Simulation summary

At the PBEsol level, the RbPS3(110) surface (Immm) (21.4 Å film) shows an ionization potential of 5.12 eV.
At the PBEsol level, a Si dopant on a Sb site (site 3 of 3) in In6AsSb5 (P-1) (1 in 10) shows a ΔE_sub of 0.86 eV.